Simulation summary

Formula; System; Theory; Remark; Initial-state O 1s binding-energy shift (relative to its element's mean in the defect-free film) [eV]; Initial-state O 1s binding-energy shift (relative to the same atom without the defect) [eV]
amorphous In-Zn oxide (In:Zn = 1:5); "O atom (bonded to 2 In and 1 Zn; 3.94 Å from the defect) at interstitial H (charge -1; as a hydroxyl; nearest metals Zn at 2.4 Å, Zn at 2.4 Å, In at 2.6 Å, Zn at 2.7 Å and In at 2.9 Å)"; r2SCAN; "not checked against measurements; a learned potential made the glass; it may ionize in a larger cell; metals trap two of the electrons, and in HSE06 such forms are almost never as stable as charge +1; without the cell's charged background, about 0.2 eV higher per unit of positive charge; with the core hole its sign may differ"; -0.48; -0.20
a-In–Ga–Zn–O with cation ratio In:Ga:Zn = 3:1:2; "O atom (bonded to 2 In, 1 Ga and 1 Zn; 3.23 Å from the defect) at an O vacancy holding one H (charge -1; as H on metal; the missing O was bonded to 3 In; nearest metals In at 1.9 Å, In at 2.2 Å, In at 2.2 Å, Zn at 3.5 Å and Zn at 3.5 Å)"; r2SCAN; "not checked against measurements; a learned potential made the glass; it may ionize in a larger cell; metals trap two of the electrons, and in HSE06 such forms are almost never as stable as charge +1; includes a lasting rearrangement of the glass; without the cell's charged background, about 0.2 eV higher per unit of positive charge; with the core hole its sign may differ"; -0.20; -0.01
amorphous oxide of Ga and Zn in the atomic ratio 1:1; "O atom (bonded to 2 Ga and 1 Zn; to 3 Ga and 1 Zn without the defect; 1.86 Å from the defect) at an O vacancy (charge +2; the missing O was bonded to 2 Ga and 1 Zn; nearest metals Ga at 1.6 Å, Ga at 2.0 Å, Zn at 2.0 Å, Zn at 3.0 Å and Zn at 3.4 Å)"; r2SCAN; "not checked against measurements; a learned potential made the glass; includes a lasting rearrangement of the glass; without the cell's charged background, about 0.2 eV higher per unit of positive charge; with the core hole its sign may differ"; 0.19; -0.33
amorphous oxide of In and Ga in the atomic ratio 1:5; "O atom (bonded to 1 In and 3 Ga; 3.06 Å from the defect) at interstitial H (charge -1; as a hydroxyl; nearest metals In at 2.5 Å, Ga at 2.6 Å, Ga at 2.6 Å, In at 3.0 Å and Ga at 3.2 Å)"; r2SCAN; "not checked against measurements; a learned potential made the glass; metals trap two of the electrons, and in HSE06 such forms are almost never as stable as charge +1; without the cell's charged background, about 0.2 eV higher per unit of positive charge; with the core hole its sign may differ"; 0.66; -0.14
a-In–Ga–Zn–O with cation ratio In:Ga:Zn = 1:4:1; "O atom (bonded to 1 In and 2 Ga; 2.90 Å from the defect) at an O vacancy with one H 2.5 Å away (charge +1; as H on metal; the missing O was bonded to 3 Ga; the metals nearest to the vacant site are Ga at 1.8 Å, Ga at 2.2 Å, Ga at 2.3 Å, Zn at 2.8 Å and Ga at 3.1 Å)"; r2SCAN; "not checked against measurements; a learned potential made the glass; without the cell's charged background, about 0.2 eV higher per unit of positive charge; with the core hole its sign may differ"; -0.47; 0.19
a-In–Ga–Zn–O with cation ratio In:Ga:Zn = 1:1:2; "O atom (bonded to 4 Zn; 3.96 Å from the defect) at interstitial H (charge -1; as a hydroxyl; nearest metals Zn at 2.4 Å, Zn at 2.5 Å, Zn at 2.5 Å, Ga at 2.5 Å and Zn at 2.9 Å)"; r2SCAN; "not checked against measurements; a learned potential made the glass; it may ionize in a larger cell; metals trap two of the electrons, and in HSE06 such forms are almost never as stable as charge +1; without the cell's charged background, about 0.2 eV higher per unit of positive charge; with the core hole its sign may differ"; -0.03; 0.20
amorphous oxide of In and Zn in the atomic ratio 1:2; "O atom (bonded to 1 In and 3 Zn; 3.30 Å from the defect) at an O vacancy (charge +2; the missing O was bonded to 2 In and 2 Zn; nearest metals Zn at 1.9 Å, In at 1.9 Å, Zn at 2.0 Å, In at 2.5 Å and Zn at 3.0 Å)"; r2SCAN; "not checked against measurements; a learned potential made the glass; without the cell's charged background, about 0.2 eV higher per unit of positive charge; with the core hole its sign may differ"; 0.31; -0.02
amorphous In-Ga-Zn oxide (In:Ga:Zn = 1:3:6); "O atom (bonded to 1 In, 1 Ga and 1 Zn; 2.90 Å from the defect) at an O vacancy holding one H (charge +1; as H on metal; the missing O was bonded to 1 Ga and 3 Zn; nearest metals Zn at 1.7 Å, Zn at 2.1 Å, Ga at 2.7 Å, Zn at 2.7 Å and Ga at 3.5 Å)"; r2SCAN; "not checked against measurements; a learned potential made the glass; without the cell's charged background, about 0.2 eV higher per unit of positive charge; with the core hole its sign may differ"; 0.02; 0.26